Computed values

When Zn₂GdLaSb₂O₂ in P4mm is calculated with r²SCAN, the energy separation to the next valence band of the same spin is 0.00 eV.
When ordered CuI₀.₅Cl₁.₅ in Pm is calculated with r2SCAN+U+rVV10, the V/N is 24.0 Å³ per atom.
We ran HSE06 on SnInF₇ in P2₁/c and found that its theoretical lowest direct bandgap is 5.70 eV, its theoretical electronic band gap E_g with SOC included is 5.70 eV and its theoretical minimum direct band gap with spin-orbit coupling is 5.70 eV.
We ran r²SCAN on Cu6Zn8Ge in R-3 and found that its partial DOS of Cu 3d states at E_F per eV and Cu atom is 0.068, its partial DOS of Zn 3d states at E_F per eV and Zn atom is 0.006, its partial DOS of Ge 4s states at E_F per eV and Ge atom is 0.051 and its partial DOS of Ge 4p states at E_F per eV and Ge atom is 0.36.
We ran HSE06 on V₂ZrRaO₈ in P3̄m1 and found that its theoretical lowest direct bandgap is 4.55 eV, its theoretical electronic band gap E_g with SOC included is 4.53 eV and its theoretical minimum direct band gap with spin-orbit coupling is 4.53 eV.
We ran r2SCAN+U on NiZnLa₂O₆ in R3̄ and found that its avg. Bader charge (La) is 2.16 e, its avg. Bader charge (Zn) is 1.42 e, its avg. Bader charge (Ni) is 1.52 e and its avg. Bader charge (O) is -1.21 e.
When WZr₃N₆ in Cmc2₁ is calculated with r²SCAN, the G-modulus is 81.1 GPa, the elastic modulus (E) is 213 GPa, the Poisson's ratio ν is 0.31, the ρ is 7.20 g/cm3, the bulk modulus (K) is 185 GPa and the universal anisotropy index A^U is 1.0.
We ran r2SCAN+rVV10 on TlCeZnSe3 in Cmcm and found that its magnetic moment per atom is 0.00 μB per atom.
When ZnCa₂N₂ in C2/m is calculated with r2SCAN shifted to the HSE06 gap, the theoretical optical absorption onset relative to E_g is 0.05 eV, the direct absorption onset at α = 10 μm⁻¹ is 2.61 eV, the direct optical absorption coefficient α at λ = 589 nm is 4.6 per μm and the limiting efficiency of a 0.5-micrometre-thick solar cell based on the direct absorption spectrum is 30.5 %.
When SnAuSr in C2/m is calculated with r²SCAN, the Fermi-level DOS including spin-orbit effects is 0.41 per eV per atom.
When Sn₄CuPt₃La₂ in P4̄m2 is calculated with r²SCAN, the number of 3d electrons per copper atom in filled states is 9.7, the centre of gravity of the occupied Cu 3d states with respect to the Fermi energy is -3.03 eV, the number of 5s electrons per tin atom in filled states is 1.4, the centre of gravity of the occupied Sn 5s states with respect to the Fermi energy is -7.90 eV, the number of 5p electrons per tin atom in filled states is 2.8 and the centre of gravity of the occupied Sn 5p states with respect to the Fermi energy is -3.27 eV.
When Zn₆Sr₂Ge₃ in P6̄2m is calculated with r²SCAN, the Ge NQCC (absolute value) is 21.9 MHz and the frequency of the uppermost Ge NQR line is 3.64 MHz.